r2SCAN+rVV10 run on Ru-for-Hf substitution in a freestanding 1T-phase HfS₂ monolayer (remark: such values missed their lab check) finished: (1-/2-) CTL above the VBM = 1.46 eV, (1-/2-) CTL below the CBM = 0.16 eV, CTL (-1/-2) w.r.t. vacuum = -5.25 eV
r2SCAN+rVV10 run on polar orthorhombic (Pca21) Hf0.5Zr0.5O2 with La on 12.5% of the cation sites and Ta on 12.5% of the cation sites, stress-free, one quasi-random Hf12Zr12La4Ta4O64 cell, single domain, axis 1 the long one and 3 along the polarization as counted from fluorite (remark: not checked against measurements; the polar phase is strongly distorted) finished: elastic constant C11 = 183 GPa, elastic constant C22 = 342 GPa, elastic constant C33 = 335 GPa, elastic constant C23 = 126 GPa, elastic constant C13 = 63 GPa, elastic constant C12 = 82 GPa
ωB97M-V//ωB97X-D3(BJ) run on gaseous SiF3(OiPr), name: trifluoro(isopropoxy)silane (remark: not checked against measurements; the ion is at best metastable) finished: anion VDE = 1.85 eV
r2SCAN + a Boltzmann size-effect model run on Ag₂Ge₂Sr in I4/mmm, no. 139, single-crystalline, (110) top surface, I ∥ [11̄1], specularity parameter p = 0 at all surfaces (remark: not checked against measurements; its bulk resistivity comes from a calculation that missed its lab check) finished: line resistivity at 295 K (5 nm CD, aspect ratio 1) = 35.4 μΩ-cm, line resistivity at 295 K (10 nm CD, aspect ratio 1) = 23.0 μΩ-cm, line resistivity at 295 K (20 nm CD, aspect ratio 1) = 16.7 μΩ-cm
r2SCAN+rVV10 run on amorphous Ta₂O₅ with 4.7 OH/nm², reaction Hacac → acac* + H* (by O-H scission; Hacac = acetylacetone (enol)), simulation cell cross-section 1.27 nm² (remark: one patch of a glass that a learned potential made; the product is barely a minimum; the slab has a lower form) finished: interatomic distance across the newly formed H–O bond in the relaxed product = 1.06 Å, interatomic distance across the newly formed O–Ta bond in the relaxed product = 1.99 Å
detailed balance with unit sticking on r2SCAN+rVV10//rev-vdW-DF2 run on Zn(C₂H₅)(1,1,1,5,5,5-hexafluoro-2,4-pentanedionate) on the Cu(111) surface, hfac: hexafluoroacetylacetonate (remark: the same calculation in rev-vdW-DF2 missed its lab check on binding energies) finished: log10 k_des (s⁻¹) at 200 °C = 1.3, log10 k_des (s⁻¹) at 300 °C = 4.2, log10 k_des (s⁻¹) at 400 °C = 6.1
r2SCAN with semicore states run on low-density amorphous InGaZnO₄ (5.53 g/cm³), O atom (bonded to 2 In, 1 Ga and 1 Zn at 1.86 to 2.23 Å), quenched, defect-free, sample ID 4 (remark: such values missed their lab check; a learned potential made the glass) finished: ¹⁷O quadrupolar coupling constant C_Q = -2.41 MHz
r2SCAN run on Hf₀.₅Zr₀.₅O₂ (polar orthorhombic Pca2₁) doped with Sr on 3.12% of the cation sublattice and charge-balanced by vacancies on 1.56% of O sites, (111)-oriented film, ε = +2% (biaxial), one Zr₁₆Hf₁₅SrO₆₃ special quasirandom structure, monodomain, x1 along the long cell axis, x3 along P referenced to fluorite (remark: not checked against measurements) finished: effective piezoelectric coefficient d33,f of a clamped film along the film normal = -1.46 pm/V
r2SCAN run on baddeleyite (zirconium dioxide), F interstitial (Fᵢ) (remark: the guest may have taken a host atom's site) finished: Bader charge on F for defect charge state q = +3 = -0.79 e, Bader charge on F for defect charge state q = +1 = -0.80 e
B3LYP-D4/C-PCM run on the third intermediate in the aqueous cleavage of the Si-O bond of Si(OSiH3)(OH)2-OSiH3 (a cluster model of SiO2) by water, 3 further explicit waters, in pure water, associative path; at this point: adduct finished: length of the Si–O bond to the leaving group = 1.942 Å
PBE0-D3(BJ)//ωB97X-D3(BJ) run on gas-phase ion-pair formation e⁻ + ZrCpF → ZrCp⁺ + F⁻ + e⁻ (remark: not checked against measurements) finished: reaction threshold energy from thermochemistry at 0 K = 8.96 eV
r2SCAN run on Hf (hafnium) in P6₃/mmc, no. 194, I_1 stacking fault on (0001), in-plane biaxial strain of +2% (positive = tensile) (remark: rough) finished: expansion normal to the fault plane = 0.06 Å
transition-state theory on optB88-vdW//r2SCAN+rVV10 run on H-passivated Si(100)-2×1 with each dimer atom bonded to one H, reaction Si-H* + SnCl4 → Si-Cl* + SnHCl3, 1.18 nm² slab cell, gas phase at 10 Pa (remark: r2SCAN+rVV10 missed its lab check on sticking probabilities) finished: activation energy for reaction out of the adsorbed state from the Arrhenius equation at 250 °C = 0.89 eV, log10 of the rate constant from the adsorbed state in s⁻¹ at 250 °C = 3.8, log10 of the reverse rate constant in s⁻¹ at 250 °C = 2.5, log10 of the reactive sticking probability at 250 °C = -8.4
ωB97M-V//r2SCAN+rVV10 run on amorphous HfO₂ with 6.7 OH/nm², reaction OH* + iPrOH → OiPr* + H2O (iPrOH = isopropanol), simulation cell cross-section 1.19 nm² (remark: r2SCAN+rVV10 missed its lab check on barriers; one patch of a glass that a learned potential made) finished: activation energy E_a referenced to the adsorbed state = 0.72 eV, transition-state energy referenced to the reactants at infinite separation = -0.60 eV
optB88-vdW//r2SCAN+rVV10 run on clean Mo(110), tetrakis(dimethylamido)hafnium adsorbed on a full inhibitor layer of butylphosphonic acid (bound by BuPO3H2 → PC4H10O3* + ½ H2; 5.9 per nm²), simulation cell cross-section 1.54 nm² (remark: not checked against measurements) finished: non-dissociative adsorption energy (negative if bound) = -0.74 eV
r2SCAN with spin–orbit coupling run on fluorite-type PtSn₂, r2SCAN lattice parameters and atomic positions finished: Fermi velocity averaged over the Fermi surface = 9.34 ×10⁵ m/s